DFT results

| Compound | Space group | System | Theory | Near-Fermi-level density of states (DOS, window half-width ≈ 0.4 eV) [states/eV per atom] |
|---|---|---|---|---|
| Hf2ZrNbN4 | I-4m2 | - | HSE06 | 0.318 |
| rhombohedral Al2 C3 Nb2 Ti3 | R3m, #160 | neutral C monovacancy (site 3 of 3), 40 atoms/cell | PBEsol | 0.441 |